We ran RPBE ΔSCF on r2SCAN+rVV10 geometries on a surface Rh atom (bonded to 9 Rh, and to S of the adsorbate; 0.1 Å above the adsorbate-free surface's top heavy atom) beside intact adsorbed SOCl2 on bare Rh(111) (coverage 1.01 per nm²) (remark: at best metastable, as a reacted form is lower) and found that its Rh 3d5/2 core-level binding energy relative to EF (calibrated against one experimental peak) is 307.27 eV and its Rh 3d5/2 core-level shift with respect to the substrate line is 0.05 eV.